DFT results

We ran r²SCAN+D3(BJ)-ATM on the (10-10) facet of HfRhAs in P-62m, hexagonal (slab thickness = 11.4 Å) and found that its work function is 3.8 eV. We ran TM on a neutral phosphorus monovacancy (VP) (site 1 of 2) in P2S7 in P-1, triclinic (36-atom host supercell) and found that its net spin moment of the cell is 1.004 μB and its largest spin moment on one atom is 0.323 μB. When the (1 0 0) facet of Zr2Ti2BiSb in I4mm, tetragonal (slab thickness = 7.9 Å) is calculated with GGA-PBEsol, the surface energy is 1.7 J/m2. We ran r²SCAN+rVV10 on the (0 1 0) facet of NiCu5Al6 in Cmmm, orthorhombic (slab thickness = 12.3 Å) (remark: doubtful: the k-mesh, or the interpolation on it, may be too coarse) and found that its work function is 4.7 eV. We ran GGA-PBEsol on a magnesium atom occupying a silicon lattice site (MgSi) (site 2 of 4) in silicon dioxide in P1, triclinic (1/8 substitution) and found that its net spin moment of the cell is 2 μB and its largest spin moment on one atom is 0.410 μB. We ran mBEEF on Pt7Ag6 in R-3m, rhombohedral (remark: doubtful) and found that its density of states within about 0.4 eV of the Fermi level is 0.457 states/eV per atom. When Cu3Au-type Pt3Sn is calculated with HSE, the density of states within about 0.4 eV of the Fermi level is 0.243 states/eV per atom. We ran r²SCAN on CsLiCu2Br4 in I222, orthorhombic and found that its lattice constant a is 6.675 Å, its lattice constant b is 8.468 Å and its lattice constant c is 9.146 Å. We ran HSE on the (0 1 0) facet of Pd3Au4Cu in C2/m, monoclinic (slab thickness = 10.0 Å) (remark: doubtful: it includes the strain energy of another functional's geometry) and found that its surface energy is 1.2 J/m2. We ran optB88-vdW on Ge substituting for Sn in Cu2ZnSnS4 in P-42c (1 in 4) (remark: doubtful: it includes the strain energy of another functional's geometry) and found that its substitution energy is 0.2 eV. We ran PET-MAD-S 1.6 (machine-learned potential) on the (110) surface of SrSn4 in Cmcm (9.1 Å film) and found that its surface energy is 0.5 J/m2. When Hf2FeCoNi5 in P-1 is calculated with r²SCAN, the density is 11.14 g/cm³, the mean distance to the nearest neighbour is 2.446 Å, the lattice constant a is 4.641 Å, the lattice constant b is 4.669 Å, the lattice constant c is 6.271 Å and the mean distance from Co to its 8 nearest neighbours is 2.411 Å. When neutral antisite germanium on the silicon sublattice (GeSi) (next to 5 Si and 5 W) in W3GeSi5 in Fmm2, orthorhombic (27-atom host supercell) is calculated with HSE, the density of states within about 0.4 eV of the Fermi level is 0.078 states/eV per atom. We ran HISS on a tin atom occupying a hafnium lattice site (SnHf) (next to 1 C and 4 N) in Hf8C3N4 in C2/m, monoclinic (1/16 substitution) and found that its density of states within about 0.4 eV of the Fermi level is 0.204 states/eV per atom. When the (001) surface of SrZnGa2 in Cmcm (13.4 Å film) is calculated with HSE, the computed band gap is 0.0 eV. We ran GW (G₀W₀@r²SCAN) on a neutral gallium monovacancy (VGa) (site 2 of 3) in Sc4InGa3N8 in P3m1, trigonal (48-atom host supercell) (remark: doubtful: the cells may differ in a second way, such as a distortion that only some of them made, so their differences needn't come from the stated change) and found that its computed widest gap near the Fermi level is 0.917 eV. When Cr3HfTi2N6 in P3m1 is calculated with r²SCAN+rVV10, the density of states within about 0.4 eV of the Fermi level is 0.276 states/eV per atom, the spin polarisation near the Fermi level is -7.27 % and the largest spin moment on one atom is 2.536 μB. We ran rev-vdW-DF2 on the (0 0 1) facet of LaPd4Sn2 in P42/mnm, tetragonal (slab thickness = 10.6 Å) (remark: doubtful: it includes the strain energy of another functional's geometry) and found that its surface energy is 1.4 J/m2. We ran r²SCAN on SrPt3Si2 in P63/mmc, hexagonal (remark: doubtful) and found that its density of states within about 0.4 eV of the Fermi level is 0.401 states/eV per atom. We ran r²SCAN+rVV10 on a silver atom occupying a nickel lattice site (AgNi) in L21 MgNi2Sb (1/16 substitution) and found that its substitution energy is 1.0 eV. When V2ZnN in R-3m, rhombohedral is calculated with r²SCAN+D3(BJ), the density of states within about 0.4 eV of the Fermi level is 0.663 states/eV per atom. When an indium atom occupying a silver lattice site (InAg) in Ba2AgZn4Ge3 in P-4m2, tetragonal (1/4 substitution) is calculated with optB88-vdW, the density of states within about 0.4 eV of the Fermi level is 0.322 states/eV per atom. When the (1 0 0) facet of Cu2GeS2Te in Imm2, orthorhombic (slab thickness = 5.9 Å) is calculated with HSE, the computed band gap is 0.0 eV. We ran HSE on a calcium atom occupying a potassium lattice site (CaK) in potassium tantalum oxide in C2/c, monoclinic (1/8 substitution) and found that its computed widest gap near the Fermi level is 3.425 eV, its computed gap between filled and empty levels is 1.561 eV, its net spin moment of the cell is 1 μB and its largest spin moment on one atom is 0.210 μB. Measurements on undoped KTaO3 (perovskite, cubic, Pm-3m) find a band gap of 3.62 eV (286 K, second of two analyses, Faraday effect). When the (0 1 0) facet of In4Sn5 in C2/m, monoclinic (slab thickness = 9.6 Å) is calculated with HSEsol, the work function is 4.1 eV. We ran DFT-LDA on a phosphorus atom occupying an oxygen lattice site (PO) in lithia in P42/mnm, tetragonal (1/8 substitution) and found that its substitution energy is 6.7 eV. We ran r²SCAN on PdAuSn in I4mm, tetragonal and found that its volume is 18 Å³/atom. When a phosphorus atom occupying an oxygen lattice site (PO) in Eu2OI2 in Ibam, orthorhombic (1/6 substitution) is calculated with GGA-PBEsol, the substitution energy is 4.6 eV. We ran r²SCAN on the (1 0 0) facet of SrCd2Ge2 in I4/mmm, tetragonal (slab thickness = 6.7 Å) and found that its density of states within about 0.2 eV of the Fermi level is 0.409 states/eV per atom. We ran WC on the (1 1 0) facet of Cs2TaF2Br4 in C2/m, monoclinic (slab thickness = 6.1 Å) (remark: doubtful: it includes the strain energy of another functional's geometry) and found that its surface energy is 0.1 J/m2. When the (10-10) facet of Ta2PtAl3 in P63/mmc, hexagonal (slab thickness = 8.9 Å) is calculated with r²SCAN, the work function is 4.1 eV. We ran HSE on neutral antisite magnesium on the indium sublattice (MgIn) (next to 1 Al, 4 In and 7 Mg) in Mg5In6Al in Immm, orthorhombic (pure-element reservoirs, 36-atom supercell) (remark: doubtful: it includes the strain energy of another functional's geometry) and found that its formation energy is 0.0 eV.